DFT results

platinum palladium titanium germanide PtPdTi2Ge4 (space group Pm, monoclinic)
functional: PET-OMat-S (machine-learned potential)
Hill shear modulus: 34.84 GPa
isotropic Young's modulus in the Voigt–Reuss–Hill (VRH) scheme: 95.01 GPa
polycrystalline Poisson's ratio ν (Hill average): 0.363
polycrystalline P-wave velocity: 4.396 km/s
transverse elastic wave velocity in the polycrystal: 2.036 km/s
elastic Debye temperature θ_D: 265.6 K

AlBGaN3 (space group Amm2, orthorhombic)
functional: rVV10
cell length a: 6.455 Å
unit-cell parameter b: 2.908 Å
lattice constant c: 15.75 Å
density: 3.358 g cm⁻³
average nearest-neighbor distance ⟨d_NN⟩: 1.639 Å

intermetallic MnFePtNi (space group Pmmm, orthorhombic), -3% uniaxial deformation along [001]
functional: MACE-MPA-0 (machine-learned potential)
strain energy per atom: 5.722 meV atom⁻¹
longitudinal stress in uniaxial tension (+) or compression (−): -4.893 GPa

intermetallic YCu4Al8 (space group I4/mmm, tetragonal), under biaxial strain of +1.5% in the (001) plane
functional: r²SCAN
mean density of states in a window of roughly ±0.4 eV centred on E_F: 0.251 states/eV per atom

BaCrCuO5Y (space group P4mm, tetragonal)
functional: CHGNet 0.3.0 (machine-learned potential)
elastic constant C44: 24.81 GPa
polycrystalline Poisson's ratio ν (Hill average): 0.319
polycrystalline P-wave velocity: 5.003 km/s
transverse elastic wave velocity in the polycrystal: 2.582 km/s
elastic Debye temperature θ_D: 363.8 K

Sn2GeSiO8 (space group I-4), +1.6% biaxial strain in the (110) plane
functional: revTPSS
remark: doubtful
harmonic mean of the directional hole effective masses: 0.947 m_0

AsBaNi2P (space group P4mm, tetragonal), +0.8% uniaxial deformation along [110]
functional: GGA-PBE
volume: 19.5 Å³/atom

barium calcium titanium oxide BaCaTi2O6 (space group P4mm, tetragonal)
functional: GGA-PBE
formation energy: -3.09 eV per atom

Ag2MnN2 (space group P-3m1)
functional: HSE
largest atomic spin magnetic moment: 2.763 μ_B

intermetallic Sc2V2PtCu (space group P4/mmm, tetragonal), at p = 12 GPa
functional: GGA-PBEsol
(V − V_0)/V_0: -7.641 %

layered Li2MnO3 (space group C2/m, monoclinic)
functional: AM05
remark: doubtful
average electron effective mass: 3.29 m_0

intermetallic AuFe (space group R-3m, rhombohedral)
functional: GGA-PBEsol
volume: 14.8 Å³/atom

ScGe2GaTe5 (space group P3m1)
functional: rev-vdW-DF2
volume: 28.0 Å³/atom

rubidium yttrium titanium oxide RbYTiO4 (space group I4mm, tetragonal)
functional: MACE-MPA-0 (machine-learned potential)
wavenumber of the lowest-lying optical phonon at the Brillouin zone centre (negative if imaginary): -125.7 cm-1

intermetallic TaGa3 (space group I4/mmm, tetragonal), at p = 3 GPa
functional: GGA-PBEsol
mean density of states in a window of roughly ±0.2 eV centred on E_F: 0.193 states/eV per atom

Al3As2P (space group Imm2, orthorhombic)
functional: GGA-PBE
remark: without LO-TO splitting
top zone-centre optical mode: 408 cm-1